Computed values

Sr3Ni2O6 (space group R-3c, no. 167) by HSE06 → maximum on-site magnetic moment 1.70 Bohr magnetons, volume magnetization μ0M 0.00 T, energetic preference for ferromagnetism over the lowest-lying alternative ordering -1 meV per magnetic atom
Ba2CuNbO6 (space group Fm-3m, no. 225) by r2SCAN → ρ 6.68 g/cm3, decomposition energy ΔEd (compound minus competing phases) 39 meV per atom, atomization energy per atom 5.68 eV/atom
TlFeSbCl6 (space group P-1, no. 2) by r2SCAN+rVV10 → ΔHf -1.13 eV/atom
RbLu2F7 (space group Cmmm) by r2SCAN → ρ 5.77 g/cm3, decomposition energy ΔEd (compound minus competing phases) 5 meV per atom, atomization energy per atom 5.69 eV/atom
TlScS2 (space group P63/mmc) by r2SCAN → average volume per atom 23.5 Å^3/atom
Pt2RhSi (space group P4/mmm), no spin by r2SCAN → K0 263 GPa
GeH4 (space group Immm, no. 71) by r2SCAN+D4 → ΔHf 0.41 eV/atom
HfVF6 (space group Fm-3m, no. 225) by r2SCAN+U → theoretical minimum direct energy gap 3.22 eV
low-pressure Mg3BN3 by r2SCAN → ε_elec from r2SCAN 3.84
Cs2MnCrO4 (space group Cmc2_1, no. 36) by r2SCAN+rVV10 (remark: the magnetic order is undecided) → net magnetic moment μ 0.00 μB per atom
ScCuSn (space group F-43m, no. 216) by r2SCAN → shear modulus μ 62 GPa, modulus of elasticity 152 GPa
YH2Br (space group P2_1/m, no. 11) by r2SCAN+rVV10 → net magnetic moment μ 0.00 μB per atom